Computed values

formula  system  functional  mean in-plane Young's modulus of the sheet [N/m]
HfS₂  isolated sheet  PBE  77.55
TlGaSSe  isolated sheet  PBE  49.20